DFT-r2SCAN predicts that hcp Ru in P63/mmc (at 600 K) (remark: metallic, and in good metals electrons carry most of the heat; the lattice part leaves out scattering by electrons, so may be too high) has a phononic part of the thermal conductivity of 31 W/(m K), a κL (isotopically pure) of 40 W/(m K), a lattice thermal conductivity including grain-boundary scattering (100 nm grains) of 23 W/(m K), a lattice heat diffusivity of 10 mm²/s, a heat capacity at constant volume (Cv) of 3.01 MJ/(m³ K) and a heat-capacity-weighted anharmonic linewidth (% of frequency) of 0.43.

r2SCAN+rVV10 gives ordered Sr0.5Ca0.5Y2S4 in R3m a square root of the c-axis mean-square displacement (MSD) of S at 298 K of 0.115 Å and a root mean square atomic displacement (S, ⊥ c, 298 K) of 0.111 Å.

DFT-r2SCAN predicts that Na3LiZnTeO6 in C2 has an rms vibrational amplitude of Na in the a direction at 298 K of 0.110 Å, an rms displacement u_rms of Na along [010] at T = 298 K of 0.097 Å, a square root of the c-axis mean-square displacement (MSD) of Na at 298 K of 0.102 Å, an rms vibrational amplitude of Li in the a direction at 298 K of 0.118 Å, an rms displacement u_rms of Li along [010] at T = 298 K of 0.115 Å and a square root of the c-axis mean-square displacement (MSD) of Li at 298 K of 0.125 Å.

DFT-r2SCAN predicts that ordered Ge0.5Si0.5S2 in I-4 has a highest LO frequency of the IR-active modes of 562 cm-1.

r2SCAN and r2SCAN+rVV10 gives Ba2(H2PO3)2(C2O4) in C2/c a highest LO frequency of the IR-active modes of 2960 cm-1.

DFT-r2SCAN predicts that Ni3B in Pnma has an rms vibrational amplitude of Ni in the a direction at 298 K of 0.070 Å, an rms displacement u_rms of Ni along [010] at T = 298 K of 0.064 Å, a square root of the c-axis mean-square displacement (MSD) of Ni at 298 K of 0.070 Å, an rms vibrational amplitude of B in the a direction at 298 K of 0.069 Å, an rms displacement u_rms of B along [010] at T = 298 K of 0.082 Å and a square root of the c-axis mean-square displacement (MSD) of B at 298 K of 0.084 Å.

DFT-r2SCAN gives Pr3WO6Cl3 in P63/m (at T = 600 K) a κph ∥ a of 1.3 W/(m K), a κL along b of 1.3 W/(m K) and a c-axis lattice thermal conductivity of 2.8 W/(m K).

DFT-HSE06 gives the Ge 3d5/2 level in C54 TiGe2 a binding energy with respect to EF of 28.64 eV.

r2SCAN+rVV10 gives CsPrS2 in R-3m a ΔHf of -2.12 eV per atom.

DFT-r2SCAN predicts that AgTaWO6 in R3 (remark: signs depend on the cell's orientation) has a d33 coefficient for second-harmonic generation of -16.2 pm/V, a d31 coefficient for second-harmonic generation of -13.8 pm/V, a d11 coefficient for second-harmonic generation of -9.41 pm/V and a d22 coefficient for second-harmonic generation of -8.01 pm/V.

DFT-r2SCAN gives Mg3PdAg2 in P4/mmm an unscreened plasma frequency of 7.9 eV, a ⟨v_F²⟩^(1/2) of 1.17 ×10⁶ m/s, a sum of the spin-up and spin-down DOS at the Fermi energy of 0.30 per eV per atom, a λep of 0.23, an electron–phonon transport coupling constant λtr of 0.24 and a phonon energy at which the cumulative transport electron-phonon coupling reaches half its total of 10 meV.

r2SCAN+rVV10 predicts that RuOCl2 in Immm (at 300 K) (remark: These force constants put the top of the spectrum at 860 cm⁻¹, where frozen waves give 912, so the fit is doubtful) has a v_median of heat carriers along the axis of smallest κ of 1.3 km s⁻¹ and a median τ of heat-carrying phonons along the direction of lowest κ of 46 ps.

HSE06 with spin–orbit coupling predicts that CuPt2S4 in P2/m has an intrinsic carrier concentration at 600 K of 4.4e+15 cm⁻³ and an intrinsic carrier concentration at 900 K of 3e+17 cm⁻³.

r2SCAN with spin–orbit coupling gives negative charge carriers (e⁻) in ordered HgGeAs0.5P1.5 in C2 (remark: The undoped crystal's own electrons and holes change the coefficient by 10 μV/K or more up to 10¹⁸ per cm³ at 600 K and up to 10¹⁸ at 900 K, and the second set's often at heavier doping and lower temperature too. Those values hang on the gap, and on giving electrons and holes the same relaxation time. r2SCAN usually makes a gap too narrow. HSE06 gives these bands a gap of 0.49 eV) a maximum power factor divided by relaxation time at room temperature of 0.51 ×10¹⁰ W/(m K² s), a maximum power factor divided by relaxation time at 600 K of 1.7 ×10¹⁰ W/(m K² s) and a maximum power factor divided by relaxation time at 900 K of 5.7 ×10¹⁰ W/(m K² s).

DFT-r2SCAN predicts that InGa2N3 in Cmc21 has a largest squared electromechanical coupling factor for thickness-shear vibration of 4.0 %, a max. e31,f (clamped film) of 0.85 C/m2 and a maximum harvesting FOM (e31,f)²/(ε_0ε_r) of 6.5 GPa.

HSE06 with spin–orbit coupling predicts that negative charge carriers (e⁻) in scheelite-type CaMoO4 has a maximum power factor divided by relaxation time at room temperature of 6.5 ×10¹⁰ W/(m K² s), a maximum power factor divided by relaxation time at 600 K of 13 ×10¹⁰ W/(m K² s) and a maximum power factor divided by relaxation time at 900 K of 17 ×10¹⁰ W/(m K² s).